{"formula": "NaGeO6I", "sg": "P312", "xc": "PBE0", "mean atomic volume [Å³ per atom]": 12.6}
{"formula": "MgCd5Pt4Au2", "sg": "I4/mmm", "xc": "PET-OMat-S (machine-learned potential)", "mean atomic volume [Å³ per atom]": 17.9}
{"formula": "Zr2Pt2Se7Te", "sg": "P3m1", "case": "+1% uniaxial strain along [1-100]", "xc": "r2SCAN+D3(BJ)", "average strain perpendicular to the loading direction [%]": -0.376}
{"formula": "Ba3PbTa2O9", "sg": "P-3m1", "xc": "r2SCAN", "directional harmonic mean hole mass ⟨1/m_h*⟩⁻¹ [m0]": 0.551}